DFT results

Calculations on La2PtAlSn2 (space group Imm2) (+1.6% biaxial strain in the (001) plane) with SevenNet-l3i5 (machine-learned potential) yield an energy relative to the unstrained cell of 2.899 meV/atom and a mean in-plane stress, positive in tension of 1.038 GPa. With r2SCAN, we obtain for trigonal Cd3S2Se (space group P-3m1) ((10-10) biaxial strain, ε = +1.5%) (remark: doubtful: it includes the strain energy of another functional's geometry) an energy relative to the unstrained cell of 0.118 meV/atom. Calculations on orthorhombic manganese sulfide (MnS) (space group Cmc2_1) (-0.75% [100] uniaxial strain) with PET-OMat-S+D3(BJ) (machine-learned potential) (remark: doubtful) yield an energy relative to the unstrained cell of 0.134 meV/atom and a uniaxial stress, positive in tension of -0.299 GPa. With MACE-MPA-0 (machine-learned potential), we obtain for β-NaFeO2-type MgSiN2 ([001], [010] shear strain component = +1.2%) an energy relative to the unstrained cell of 0.563 meV/atom and a shear stress of 1.387 GPa.